N12 predicts that the (110) facet of Co$_3$Si (space group Cmcm) (14.2 Å film) has a magnetic moment per atom of 0.7 μB/atom. PBEsol gives NaCl-type NdN a magnetic moment per atom of 1.5 μB/atom. In experiments on NdN (Fm-3m), the saturation moment per atom is 1.55 μB (NaCl type, 0 K).